Crystal  Case  Theory  Remark  Final-state (screening) part of the O 1s shift (relative to the substrate's own line) [eV]
(0001) face of wurtzite-structure ZnO after hydroxylation, carrying 5.6 OH bridges per nm²  surface O atom (bonded to H and 2 Zn; 0.3 Å above the adsorbate-free surface's top heavy atom) beside intact adsorbed PH3, coverage = 0.92/nm2  r2SCAN ΔSCF on r2SCAN+rVV10 geometries  its lab check passed, but had no case like this; the slab has an unscreened polarization field; a bond of the surface opens  0.94